Simulation summary

rhombohedral BaAl2TiO6 (R32) | rSCAN | theoretical smallest direct gap: 1.895 eV